DFT results

At the r²SCAN+rVV10 with HSE06 band edges level, In at the Sn position (In_Sn) in SnGeS3 (P2_1/c, no. 14) (in the growth that favours it most) shows a formation energy E_f of the defect with charge +1 for a Fermi level at the top of the valence band of 0.15 eV, a formation energy E_f of the defect with charge 0 for a Fermi level at the top of the valence band of 0.91 eV and a formation energy E_f of the defect with charge -1 for a Fermi level at the top of the valence band of 1.78 eV.

According to r²SCAN+rVV10, the (11-20) surface of CdZnTe2 (P3m1) (ending in CdZnTe2 over CdZnTe2) has a perpendicular relaxation of the outermost cadmium atoms away from the slab's central plane of -0.48 angstrom and a perpendicular relaxation of the outermost zinc atoms away from the slab's central plane of -0.67 angstrom.

At the r²SCAN with HSE06 band edges level, Be at the B position (Be_B) in huntite-type yttrium aluminum borate (site 9e at 0.56 0 0.5, in the growth that favours it most) (remark: further charges may be stable) shows a formation energy with the Fermi level at midgap of 0.39 eV.

At the DFT (r2SCAN) level, the (001) face of Zn4SrGe3 (P4/mmm, no. 123) (a half-occupied layer of Sr termination above Ge) shows a specific surface energy of 0.82 J/m².

At the hybrid DFT (HSE06) level, a random alloy of Sn0.881Ge0.119O2 (P42/mnm) shows a computed VBM–CBM gap of 2.83 eV.

According to r²SCAN with HSE06 band edges, Cl at the O position (Cl_O) in dirubidium tungstate (C2/m, no. 12) (site 8j at 0.14 0.27 0.08, in the growth that favours it most) (remark: further charges may be stable) has a formation energy E_f of the defect with charge +1 for a Fermi level at the top of the valence band of -1.30 eV, a formation energy E_f of the defect with charge 0 for a Fermi level at the top of the valence band of 2.84 eV and a formation energy E_f of the defect with charge -1 for a Fermi level at the top of the valence band of 7.94 eV.

At the r²SCAN+rVV10 with HSE06 band edges level, a Ge vacancy (V_Ge) in germanium(II) sulfide (P2_1/m, no. 11) (in the growth that favours it most) (remark: The perfect crystal gains by a distortion that a defect or a carrier set off in another calculation, so it is probably unstable at 0 K, and these numbers are for the undistorted form) shows a formation energy with the Fermi level at midgap of 0.23 eV.

At the DFT (r2SCAN) level, the (10-10) surface of Ho3Mn3Ga2Si (P-62m) (ending in Ho over Ga and Mn) shows a workfunction of 3.32 eV.

According to hybrid DFT (HSE06), Mn at the Sc position (Mn_Sc) in SrSc2Se4O12 (P-1, no. 2) (site 1e at 0.5 0.5 0) has a (+1/0) charge transition level above the VBM of 1.13 eV, a (+1/0) charge transition level below the CBM of 4.50 eV, a (0/-1) charge transition level above the VBM of 2.47 eV and a (0/-1) charge transition level below the CBM of 3.15 eV.

At the DFT (r2SCAN) level, the (001) face of Ta2Mg2O7 (P-1, no. 2) (a half-occupied layer of O termination above O and Mg, from the bulk band edges) shows an ionization energy of 7.89 eV.

According to DFT (r2SCAN), the (0001) face of PbSb2O6-type calcium metaantimonate (P-31m, no. 162) (a half-occupied layer of Ca termination above 3 O, from the bulk band edges) has an ionization energy of 5.89 eV.

According to r²SCAN with HSE06 band edges, a Ho vacancy (V_Ho) in Ho2Si4CN6 (P2_1/c, no. 14) (site 4e at 0.17 0.07 0.91) has a PL band width W(300 K) for electron capture by the -2 state of 0.57 eV.